| crystal | space group | theory | V$_{zz}$(Os) [×10²¹ V/m²] | osmium electric field gradient (EFG) asymmetry parameter |
|---|---|---|---|---|
| Br$_{4}$Cs$_{2}$O$_{2}$Os | I4/mmm | r2SCAN+rVV10 | -72.8 | 0.00 |